DFT results

| Compound | Space group | Case | Method | Result |
|---|---|---|---|---|
| Y6Co4NiPd | I4/mmm | -1.2% uniaxial strain parallel to [100] | PBEsol | net magnetization 0.15 μB per atom |
| NbPd2 | Immm | -1% biaxial strain in the (100) plane | HSE06 | atomic volume 15.3 Å³ per atom |